Simulation summary

formula & symmetry & method & result & experimental value \\
\hline
zinc-blende CdSe & F-43m & r2SCAN+rVV10 shifted to the HSE06 gap & refractive index at long wavelengths 2.49; electronic permittivity 6.19; refractive index at 589 nm 2.69; onset of direct absorption at 1 per μm 1.55 eV; calculated onset above band gap 0.02 eV; onset of direct absorption at 10 per μm 2.86 eV & CdSe (P63mc): electronic permittivity 6.2; CdSe (phase not stated): refractive index 2.55 (below the gap) \\
monoclinic LuCrO2 (lutetium chromium oxide) & #13 & r2SCAN+U & hole mass (along b) 0.43 m_e; hole mass (at 13° from c) 1.1 m_e; hole mass (at 13° from the normal to the bc plane) 3.2 m_e & - \\
β-lithium aluminide & #227 & r²SCAN & shear modulus 41.1 GPa; Young's modulus 96.9 GPa; Poisson ratio 0.18; density 1.77 g/cm³; hydrostatic bulk modulus 50.4 GPa; universal anisotropy index 1.4 & density 1.725 g/cm³ (δ, cubic) \\
Ti4CuSnN2 & P-6m2 & r²SCAN & interband ε2 (3 eV) 13; interband ε2 (5 eV) 11 & - \\
tetragonal intermetallic YFeRh4Ga2 & #123 & r²SCAN & nearest neighbours (Fe–Rh) 2.59 Å; nearest neighbours (Rh–Ga) 2.59 Å; nearest neighbours (Y–Rh) 2.79 Å & - \\
Ba8Bi5F & I-4 & r2SCAN+rVV10 & electrons per atom (filled shells, F 2p) 5.8; band centre from the valence band top (filled shells, F 2p) -4.81 eV & - \\
cubic intermetallic ZrW2 & #227 & r²SCAN & energy of formation -0.14 eV/atom & - \\
trigonal YFeSbO6 & #149 & r2SCAN+U & electrons per atom (filled shells, Sb 5p) 1.0; band centre from the valence band top (filled shells, Sb 5p) -4.75 eV; electrons per atom (filled shells, O 2p) 5.0; band centre from the valence band top (filled shells, O 2p) -2.72 eV & - \\